Relaxed structures from a DFT study of a free-standing 0.37 nm thick (10-10) film of TaSi2 (P6222); 5 atomic layers, both faces Si-terminated and cut 0.66 Å above the next Si layer

They can include metastable forms, forms that only their symmetry keeps from distorting, and reference structures, such as a clean host or a free molecule. Many lattices were held, and may come from another functional.

A film (6 Si and 2 Ta atoms), relaxed in PBEsol:
8
Lattice="4.7827 0 0 0 6.5561 0 0 0 17.8" pbc="T T F"
Si 1.256 3.039 7.635
Si 3.527 5.703 7.635
Si 0 1.093 8.495
Ta 3.587 3.401 8.9
Ta 1.196 5.34 8.9
Si 2.391 1.093 9.305
Si 1.136 3.039 10.165
Si 3.647 5.703 10.165

A film (6 Si and 2 Ta atoms), relaxed in r2SCAN:
8
Lattice="4.7827 0 0 0 6.5561 0 0 0 17.8" pbc="T T F"
Si 1.253 3.011 7.634
Si 3.529 5.731 7.634
Si 0 1.093 8.495
Ta 3.587 3.414 8.9
Ta 1.196 5.328 8.9
Si 2.391 1.093 9.305
Si 1.138 3.011 10.166
Si 3.645 5.731 10.166
